Simulation summary

Calculations on the (010) surface of Pt5Ta (C2/m, #12) (7.8-Å-thick slab) with r2SCAN yield a density of states within about 0.2 eV of the Fermi energy of 0.660 states/eV per atom. Calculations on the (100) surface of Co2Sc2Si (C2/c, #15) (12.7-Å-thick slab) with HSE06 yield a density of states within about 0.2 eV of the Fermi energy of 0.613 states/eV per atom. With r²SCAN+SOC, we obtain for Pt4BaSi4 (I4/m, #87) a density of states within about 0.2 eV of the Fermi energy of 0.240 states/eV per atom. With HSE06, we obtain for the (100) surface of CoFeTa4 (I422, #97) (12.1-Å-thick slab) (remark: doubtful: the k-mesh, or the interpolation on it, may be too coarse) a density of states within about 0.2 eV of the Fermi energy of 0.720 states/eV per atom. Calculations on In2Ag3Au2 (C2/m, #12) with OFR2 yield a density of states within about 0.2 eV of the Fermi energy of 0.278 states/eV per atom. With r²SCAN+D3(BJ)+SOC, we obtain for the (11-20) surface of Pd3Pt (P-6m2, #187) (5.5-Å-thick slab) a density of states within about 0.2 eV of the Fermi energy of 1.693 states/eV per atom. Calculations on the (111) surface of MgPt3 (Pm-3m) (11.3 Å film) with LDA yield a density of states within about 0.2 eV of the Fermi energy of 0.928 states/eV per atom. With PBEsol, we obtain for the (010) surface of MoW5Ta (Fmm2, #42) (11.2-Å-thick slab) a density of states within about 0.2 eV of the Fermi energy of 0.662 states/eV per atom.